## reaction Mo(PhMe)2* → Mo(PhMe)* + PhMe* on Mo(110) precovered with 9.1 NH per nm², A = 1.75 nm²
optB88-vdW//rev-vdW-DF2 results
remark: the same calculation in rev-vdW-DF2 missed its lab check on clean surfaces' barriers; the layer has a lower arrangement that the search missed; the path may rise further; only an estimate, as no saddle converged
energy barrier for the surface reaction from the adsorbed initial state: 0.63 eV

## elementary step HCHO* → CH₂* + O* on Cl-covered Ru(0001) with 5.9 preadsorbed Cl atoms per nm², A = 1.02 nm²
rev-vdW-DF2 results
remark: this method missed its lab check on clean surfaces' barriers
energy barrier for the surface reaction from the adsorbed initial state: 0.97 eV
transition-state energy relative to the separately adsorbed products: 1.87 eV
change in transition-state energy from the clean surface, with both energies relative to the gas: 0.67 eV

## the reaction CH3CH2CH2* → CH3CH2CH* + H* on Rh(100)
RPBE//rev-vdW-DF2 results
energy barrier for the surface reaction from the adsorbed initial state: 0.31 eV

## Zr(C₂H₅)F₃* → Zr(C₂H₄)F₃* + H* over the clean Al-terminated D023-ZrAl₃(110) surface
RPBE//rev-vdW-DF2 results
remark: the barrier may be too low, as DFT didn't follow the whole path
energy barrier for the surface reaction from the adsorbed initial state: 0.46 eV

## reaction Al(CH3CH(CH2)CH3)3* → Al(CH3CH(CH2)CH3)2* + CH3CH(CH2)CH3* on Al-terminated RuAl(100) precovered with 1.9 CH3CH(CH2)CH3 per nm², A = 1.61 nm²
r2SCAN+rVV10//rev-vdW-DF2 results
remark: the same calculation in rev-vdW-DF2 missed its lab check on clean surfaces' barriers
energy barrier for the surface reaction from the adsorbed initial state: 0.98 eV

## IrF₆* → IrF₅* + F* on Ir(100)
r2SCAN+rVV10//rev-vdW-DF2 results
remark: the same calculation in rev-vdW-DF2 missed its lab check
energy barrier for the surface reaction from the adsorbed initial state: 0.10 eV
E_TS relative to the gas-phase reactant: -2.77 eV

## elementary step SiH₄* → SiH₃* + H* on the Si termination of tetragonal MoSi₂(112) at 4.8 nm⁻² Cl precoverage, A = 1.24 nm²
r2SCAN+rVV10//rev-vdW-DF2 results
remark: the same calculation in rev-vdW-DF2 missed its lab check on clean surfaces' barriers; the saddle has no imaginary mode on a rigid slab
energy barrier for the surface reaction from the adsorbed initial state: 0.13 eV
change in transition-state energy from the clean surface, with both energies relative to the gas: -0.25 eV

## surface reaction Ni(PF₃)₄_ads → Ni(PF₃)₃_ads + PF₃_ads on Ni₂Al₃(101̄1), Al termination
RPBE//rev-vdW-DF2 results
remark: only an estimate, as no saddle converged; the reactant is unbound in this method, so this means little
energy barrier for the surface reaction from the adsorbed initial state: 1.47 eV

## reaction Al(CH3CH(CH2)CH3)2(hfac)* → Al(CH3CH(CH2)CH3)2* + hfac* on Al/Cu-terminated θ-CuAl2(101), hfac: hexafluoroacetylacetonate
optB88-vdW//rev-vdW-DF2 results
remark: the same calculation in rev-vdW-DF2 missed its lab check; the surface itself rearranges; DFT didn't follow the whole path
energy barrier for the surface reaction from the adsorbed initial state: 1.10 eV
E_TS relative to the gas-phase reactant: -1.06 eV

## F ligand detachment on Al-terminated NiAl(100) (Al(N(CH₃)₂)F → Al(N(CH₃)₂) + F, all species adsorbed)
optB88-vdW//rev-vdW-DF2 results
remark: the same calculation in rev-vdW-DF2 missed its lab check
energy barrier for the surface reaction from the adsorbed initial state: 0.53 eV